Simulation summary

formula; functional; result
I41/amd LuVO4(100) on P42/mnm SnO2(110); r²SCAN+rVV10; "interfacial work of separation 1.60 J/m^2; minimum atom–atom distance between film and substrate 1.79 angstrom; interface dipole -0.609 eV"
cubic Fe (110)/cubic NiSi2 (111) interface; r²SCAN+rVV10; "interfacial work of separation 3.50 J/m^2; minimum atom–atom distance between film and substrate 2.26 angstrom; Φ(Fe) − Φ(NiSi2) 0.350 eV"
tetragonal BaS3 (100)/rhombohedral Al2O3 (0001) interface; r²SCAN+rVV10; "interfacial work of separation 0.963 J/m^2; minimum atom–atom distance between film and substrate 2.27 angstrom; interface dipole 2.04 eV"
orthorhombic Sc2Se3 (001)/cubic GaAs (110) interface; r²SCAN+rVV10; "interfacial work of separation 1.03 J/m^2; minimum atom–atom distance between film and substrate 2.50 angstrom; interface dipole -0.323 eV"